First-principles data

| formula | system | functional | remark | thermochemical threshold energy at 0 K [eV] |
|---|---|---|---|---|
| ion-pair production in the gas phase (e + RhCl(CO)3 → Rh(CO)3⁺ + Cl⁻ + e) | - | CCSD(T)//ωB97X-D3(BJ) | not checked against measurements | 7.59 |
| gas-phase dissociative ionization e⁻ + BMe2(hfac) → BMe2 + hfac⁺ (rearranged) + 2 e⁻ | hfac: hexafluoroacetylacetonato | B2GP-PLYP-D3(BJ)//ωB97X-D3(BJ) | not checked against measurements | 15.68 |
| electron-impact ion-pair formation from gas-phase Nb(CH(CH3)2)Cl4, e⁻ + Nb(CH(CH3)2)Cl4 → NbCl4⁻ + (CH3)2CH⁺ + e⁻ | - | r2SCAN-D4//ωB97X-D3(BJ) | not checked against measurements | 6.36 |
| gas-phase ion-pair formation e⁻ + MgCp(tBu) → MgCp⁻ + tBu⁺ + e⁻ | - | B2GP-PLYP-D3(BJ)//ωB97X-D3(BJ) | not checked against measurements | 7.86 |
| gas-phase ion-pair formation e⁻ + PCl2(NEt2) → PCl(NEt2)⁺ + Cl⁻ + e⁻ | - | CCSD(T)//ωB97X-D3(BJ) | not checked against measurements | 6.33 |
| gas-phase dissociative ionization e⁻ + MgCp2(OH2) → MgCp2 + H2O⁺ + 2 e⁻ | - | B2GP-PLYP-D3(BJ)//ωB97X-D3(BJ) | not checked against measurements | 12.70 |
| gas-phase dissociative ionization TaCl4(Me-amd) + e⁻ → TaCl4 + Me-amd⁺ (rearranged) + 2 e⁻ | Me-amd: N,N'-dimethylacetamidinato | B2GP-PLYP-D3(BJ)//ωB97X-D3(BJ) | not checked against measurements | 12.52 |
| the gas-phase dissociative ionization e⁻ + Ru(allyl)Br(CO) → Ru(allyl)Br + CO⁺ + 2 e⁻ | - | CCSD(T)//ωB97X-D3(BJ) | not checked against measurements; some of this molecule's thresholds have a large triples correction | 16.10 |
| gas-phase dissociative ionization e⁻ + ScCp2(SiH3) → ScCp(SiH3)⁺ + Cp + 2 e⁻ | - | r2SCAN-D4//ωB97X-D3(BJ) | not checked against measurements | 10.32 |
| gas-phase dissociative ionization e⁻ + Hf(OMe)4(NMe3) → Hf(OMe)3(NMe3)⁺ + OCH3 + 2 e⁻ | - | PBE0-D3(BJ)//ωB97X-D3(BJ) | not checked against measurements | 8.77 |
| gas-phase dissociative ionization e⁻ + ZnMe(NMe2) → ZnMe + NMe2⁺ (rearranged) + 2 e⁻ | - | B2GP-PLYP-D3(BJ)//ωB97X-D3(BJ) | not checked against measurements | 8.71 |
| gas-phase dissociative electron attachment e⁻ + Sc(NMe2)3 → Sc(NMe2)2 + NMe2⁻ | - | B2GP-PLYP-D3(BJ)//ωB97X-D3(BJ) | not checked against measurements | 3.32 |
| the gas-phase ion-pair formation e⁻ + W(CO)5(thf) → W(CO)5⁻ + THF⁺ + e⁻ | thf: tetrahydrofuran | r2SCAN-D4//ωB97X-D3(BJ) | not checked against measurements | 7.84 |
| gas-phase ion-pair formation e⁻ + BBr3(PMe3) → BBr2(PMe3)⁺ + Br⁻ + e⁻ | - | CCSD(T)//ωB97X-D3(BJ) | not checked against measurements | 6.13 |
| the gas-phase dissociative ionization e⁻ + Cu(nacnac)(SMe2) → Cu(SMe2)⁺ + nacnac + 2 e⁻ | nacnac: N,N'-dimethyl-2,4-pentanediiminato | B2GP-PLYP-D3(BJ)//ωB97X-D3(BJ) | not checked against measurements; spin-contaminated | 9.94 |
| the gas-phase dissociative electron attachment e⁻ + LaH(OEt)2 → La(OEt)2 + H⁻ | - | ωB97M-V//ωB97X-D3(BJ) | not checked against measurements | 2.13 |